Simulation summary

## HfPtTe₈Zr₂, 2D sheet
r2SCAN meta-GGA results
DOS within ~0.2 eV of EF: 0.248 states/eV per atom

## Co3Pd in C2/m, -1.5% biaxial strain in the (001) plane
DFT (PBEsol) results
DOS within ~0.2 eV of EF: 1.009 states/eV per atom
spin polarisation of the electronic states near the Fermi level: -72.24 %
largest on-site spin moment: 1.719 Bohr magnetons

## Nb2WMo in Cmm2, +1.6% uniaxial strain along [100]
DFT (PBE) results
DOS within ~0.2 eV of EF: 0.653 states/eV per atom
avg. Fermi velocity vF: 6.046 10⁵ m/s
total energy per atom referenced to zero strain: 3.322 meV atom⁻¹
uniaxial stress (+ tensile, − compressive): 4.452 GPa

## MgScInC in P-6m2
r2SCAN meta-GGA results
DOS within ~0.2 eV of EF: 0.499 states/eV per atom

## Co₃Ni₃PdZn in P4mm, -1% (110) biaxial strain
DFT (PBEsol) results
DOS within ~0.2 eV of EF: 1.207 states/eV per atom
spin polarisation of the electronic states near the Fermi level: -73.18 %
largest on-site spin moment: 1.733 Bohr magnetons
total energy per atom referenced to zero strain: 2.020 meV atom⁻¹
⟨σ∥⟩ (tension positive): -2.600 GPa

## Ir2PtNiSi4 in Pm, -2.4% biaxial strain in the (100) plane
BLYP results
DOS within ~0.2 eV of EF: 0.278 states/eV per atom

## Se₄TaW in P6̄m2
rSCAN results
DOS within ~0.2 eV of EF: 0.408 states/eV per atom

## PbS₃Ti in Pm3̄m
revPBE results
DOS within ~0.2 eV of EF: 0.323 states/eV per atom

## CoCu₂Ni in R3̄m
LAK results
DOS within ~0.2 eV of EF: 0.544 states/eV per atom
avg. Fermi velocity vF: 4.221 10⁵ m/s
spin polarisation of the electronic states near the Fermi level: -50.98 %
largest on-site spin moment: 1.953 Bohr magnetons

## Li2Si in R-3m, -3% uniaxial strain along [0001]
LAK results
DOS within ~0.2 eV of EF: 0.183 states/eV per atom

## Mo2CoNiSi2 in R-3m
AM05 results
DOS within ~0.2 eV of EF: 1.092 states/eV per atom
spin polarisation of the electronic states near the Fermi level: 16.06 %
largest on-site spin moment: 0.674 Bohr magnetons

## 1T-RhTe₂
DFT-LDA results
DOS within ~0.2 eV of EF: 0.522 states/eV per atom
avg. Fermi velocity vF: 6.618 10⁵ m/s

## GaBAsSb in R3m, at 1 GPa
SCAN results
DOS within ~0.2 eV of EF: 0.320 states/eV per atom

## Pt₄SrZr in F4̄3m, +0.75% (110) biaxial strain
DFT (PBE) results
DOS within ~0.2 eV of EF: 0.470 states/eV per atom

## Ge₄SiSn₃ in Amm2, uniaxially strained by -0.8% along [001]
DFT (PBE) results
DOS within ~0.2 eV of EF: 0.093 states/eV per atom
total energy per atom referenced to zero strain: 0.341 meV atom⁻¹
uniaxial stress (+ tensile, − compressive): -0.473 GPa

## orthorhombic Cu2GeSe3 in Imm2, +1% biaxial strain in the (001) plane
r2SCAN meta-GGA results
DOS within ~0.2 eV of EF: 0.138 states/eV per atom

## CrN₂Nb in P4/mmm, uniaxially strained by +1.5% along [100]
DFT-LDA results
DOS within ~0.2 eV of EF: 0.466 states/eV per atom
avg. Fermi velocity vF: 5.789 10⁵ m/s
spin polarisation of the electronic states near the Fermi level: 1.68 %
largest on-site spin moment: 2.015 Bohr magnetons

## Ni₃RuSi₄ in Pm, +1% (001) biaxial strain
DFT-LDA results
DOS within ~0.2 eV of EF: 0.240 states/eV per atom

## SnSi4Ge5 in R3m, +0.8% uniaxial strain along [0001]
DFT (PBEsol) results
DOS within ~0.2 eV of EF: 0.077 states/eV per atom
total energy per atom referenced to zero strain: 0.569 meV atom⁻¹
uniaxial stress (+ tensile, − compressive): 1.103 GPa

## Pd₃Pt₃Sb₂ in I4̄m2
DFT (PBEsol) results
remark: doubtful
DOS within ~0.2 eV of EF: 0.177 states/eV per atom

## L10 IrV in P4/mmm, +1.5% (001) biaxial strain, out-of-plane dimension fixed
DFT (PBE) results
DOS within ~0.2 eV of EF: 1.159 states/eV per atom
avg. Fermi velocity vF: 4.025 10⁵ m/s
⟨σ∥⟩ (tension positive): 7.985 GPa

## CNb₂Sb in P6₃/mmc, using the Nb₂CAs cell parameters
AM05 results
DOS within ~0.2 eV of EF: 0.421 states/eV per atom

## SnSi3C2Ge2 in Cmm2, at 2.5 GPa
DFT (PBEsol) results
DOS within ~0.2 eV of EF: 0.210 states/eV per atom

## L21 CuRh₂Sn, +2.4% (001) biaxial strain
r2SCAN meta-GGA results
DOS within ~0.2 eV of EF: 0.358 states/eV per atom
avg. Fermi velocity vF: 5.666 10⁵ m/s
total energy per atom referenced to zero strain: 9.893 meV atom⁻¹
⟨σ∥⟩ (tension positive): 4.824 GPa

## hexagonal NiSe
DFT-LDA results
DOS within ~0.2 eV of EF: 0.651 states/eV per atom
avg. Fermi velocity vF: 4.090 10⁵ m/s

## O₆PbRu₂Sr in I4̄2m
DFT (PBE) results
DOS within ~0.2 eV of EF: 0.487 states/eV per atom
spin polarisation of the electronic states near the Fermi level: -33.29 %
largest on-site spin moment: 0.965 Bohr magnetons

## AuCuMg₆ in P4/mmm
LAK results
DOS within ~0.2 eV of EF: 0.316 states/eV per atom

## dhcp Al in P63/mmc
r2SCAN+rVV10 results
DOS within ~0.2 eV of EF: 0.360 states/eV per atom
ΔE vs. FCC: 16.34 meV atom⁻¹

## NiPtRu₂ in P4mm, +2.4% (001) biaxial strain
DFT (PBE) results
DOS within ~0.2 eV of EF: 1.359 states/eV per atom
avg. Fermi velocity vF: 3.407 10⁵ m/s
total energy per atom referenced to zero strain: 16.74 meV atom⁻¹
⟨σ∥⟩ (tension positive): 8.027 GPa

## InNTi₂ MAX phase
PW91 results
DOS within ~0.2 eV of EF: 0.570 states/eV per atom

## KFeTi2O6 in P4/mmm
r2SCAN meta-GGA results
DOS within ~0.2 eV of EF: 0.104 states/eV per atom
spin polarisation of the electronic states near the Fermi level: -99.84 %
largest on-site spin moment: 3.995 Bohr magnetons

## In₂Zn in I4/mcm, uniaxial [001] strain of +2.4%, laterally clamped
DFT (PBE) results
DOS within ~0.2 eV of EF: 0.404 states/eV per atom
total energy per atom referenced to zero strain: 2.082 meV atom⁻¹
uniaxial stress (+ tensile, − compressive): 1.601 GPa